First-principles data

| crystal | symmetry | case | theory | remark | result | experiment |
|---|---|---|---|---|---|---|
| Ta4As3P | C2 | - | LAK | doubtful: it includes the strain energy of another functional's geometry | formation energy per atom -0.62 eV atom⁻¹ | - |
| (100)-oriented Sr2Pt2Cd surface | Immm | 9.1 Å film | DFT (PBEsol) | - | ⟨dNN⟩ 2.789 Å; film thickness t from the outermost nuclear positions 7.072 Å; minimum nearest-neighbour distance 2.594 Å | - |
| (001)-oriented orthorhombic NiGe surface | - | 11.7 Å film | DFT-LDA | - | DOS near EF (about ±0.2 eV) 0.506 states/eV per atom | - |
| beta-Sn3N4 | P63/m | (0001) surface, 3.5 Å film | HSE06 hybrid DFT | - | computed electronic band gap 2.18 eV | bulk Sn3N4 (γ, spinel, Fd-3m): band gap = 1.55 eV |
| Ge3BrI5 | P3m1 | In substituting for Ge (site 2 of 3), 16.7% In | DFT-LDA | - | computed largest energy gap near the Fermi level 0.275 eV; computed E_LUMO − E_HOMO 0.000 eV | - |
| Zr2Ga | I4/mcm | (100) surface, 13.2 Å film | DFT (PBEsol) | - | γ_surf 2.20 J m⁻² | - |
| ordered WSe1.5Te0.5 | C2/m | freestanding sheet, 1 layer | PBE+D3(BJ) | doubtful | ionization potential (IP) 5.14 eV | - |
| Ga2AlAs3 | P3m1 | neutral Al-on-Ga antisite (site 2 of 2), 24-atom cell | SCAN | - | computed largest energy gap near the Fermi level 0.937 eV; computed E_LUMO − E_HOMO 0.937 eV | - |
| ordered FeS0.5Se0.5 | P4mm | freestanding sheet, 1 layer | PBE+D3(BJ) | doubtful | vacuum work function 4.76 eV | - |
| ordered W0.5Mo0.5S0.25Se1.75 | P3m1 | V_{Se}^× defect (site 4 of 7), 36-atom cell, from the pure elements | DFT (PBE) | doubtful: it includes the strain energy of another functional's geometry | formation enthalpy 2.68 eV | - |
| ordered Ge0.625Si0.375 | P3m1 | O_{i}^× defect, 48-atom cell, Si-rich | rSCAN | doubtful: it includes the strain energy of another functional's geometry | formation enthalpy -2.11 eV | - |
| ordered PdSi0.5Ge0.5 | Pmc21 | - | r2SCAN meta-GGA | - | DOS near EF (about ±0.2 eV) 0.239 states/eV per atom | - |
| Ti2SiO6 | C2 | - | DFT (PBE) | - | maximum zone-centre phonon frequency ω_max of the modelled cell 1025 cm⁻¹; E_mix (ref. SiO2 and TiO2, both P3121) 2.544 meV/atom | - |
| fluorite-type CoSi2 | Fm-3m | - | DFT-LDA | - | lattice parameter along the a axis 5.274 Å; mass per unit volume 5.210 g/cc; ⟨dNN⟩ 2.284 Å; average bond length from Co to its 8 closest atoms 2.284 Å | a = 5.35 Å (C1), density = 4.95 g/cm³ (cubic) |
| ordered ZrSTe0.5Se0.5 | - | freestanding sheet | DFT (PBE) | - | CBM depth below vacuum 4.99 eV | - |
| Sc4FeCo3Rh4 | P2/m | - | DFT (PBE) | - | average bond length from Fe to its 6 closest atoms 2.473 Å; average bond length from Co to its 6 closest atoms 2.493 Å | - |
| Ni3Zn2Al | P4/mmm | - | DFT (PBE) | - | volume 12.1 Å^3/atom | - |
| In3Ga2AlP6 | P3m1 | - | DFT (PBE) | - | lattice parameter along the a axis 4.051 Å; unit cell dimension c 19.91 Å | - |
| Pt3Zn3Al2 | Pm | - | r2SCAN meta-GGA | - | DOS near EF (about ±0.4 eV) 0.275 states/eV per atom | - |
| Mo2CuAl5 | P4/mmm | - | LAK | - | DOS near EF (about ±0.4 eV) 0.105 states/eV per atom | - |
| ordered Mg0.5Zn0.5Bi2O6 | Pm | - | DFT (PBEsol) | - | average bond length from Mg to its 6 closest atoms 2.127 Å; average bond length from Zn to its 6 closest atoms 2.127 Å | - |
| Al4N3P | Pm | V_{Al}^× defect (site 1 of 4), under +1.5% of biaxial strain in the (001) plane (on the ordered crystal's own axes), 32-atom cell | DFT (PBE) | - | computed largest energy gap near the Fermi level 1.332 eV; computed E_LUMO − E_HOMO 0.000 eV | - |
| ordered W0.25Mo0.75S0.25Se1.75 | P3m1 | S_{Se}^× defect (site 2 of 7), 36-atom cell, from the pure elements | rev-vdW-DF2 | - | formation enthalpy -0.51 eV | - |
| (100)-oriented orthorhombic perovskite LaScO3 surface | - | 8.6 Å film | DFT (PBEsol) | - | CBM depth below vacuum 2.10 eV | - |